ScZnCrO4 (space group Imma), neutral Zn_Sc, 28-atom cell; r²SCAN+rVV10 (remark: doubtful: the moment doesn't fit the electron count, so bands are partly filled on this k-mesh); computed maximum gap around the Fermi energy 2.185 eV; computed occupied-unoccupied gap 0.000 eV
chalcopyrite AgAlS2 (space group I-42d), Y_Ag, 1 in 10; HSE06 (remark: doubtful: the moment doesn't fit the electron count, so bands are partly filled on this k-mesh); computed maximum gap around the Fermi energy 2.904 eV; computed occupied-unoccupied gap 0.000 eV; net spin magnetisation per cell 1.5 μB; maximum local spin moment 0.600 μB; vs experiment: undoped AgAlS2 (chalcopyrite, I-42d): band gap = 3.13 eV